When an Al dopant on a Ti site complexed with a N dopant on an O site in anatase TiO2 (I41/amd) (in its lowest form at each charge) is calculated with HSE06 hybrid DFT (remark: an unsure charge correction; the pair may not be bound; not checked against measurements), the formation energy change ΔE_form at the VBM for defect charge -2 and a +1.5% hydrostatic change in cell volume is 5 meV, the strain-induced shift in formation energy under +2% in-plane biaxial strain on (001), q = -2, E_F = E_VBM is -252 meV and the ΔE_form (+1% strain, uniaxial stress ∥ [100], q = -2, E_F at VBM, most stable orientation) is -66 meV.